Compound & System & Functional & Remark & Fermi level, counted upwards from the conduction band minimum, at which the ion takes two electrons and parts into a neutral O vacancy and a distant ion (charge +1) [eV] \\
\hline
substitutional Cl at the O site in amorphous InGaZnO$_4$ quenched at 270 K/ps & first coordination shell of the O site before defect formation: Ga 1.87 Å, Zn 2.03 Å, Zn 2.05 Å, In 2.26 Å & HISS & a learned potential made the glass; not checked against measurements; one site in one model; includes a lasting rearrangement of the glass & 0.30 \\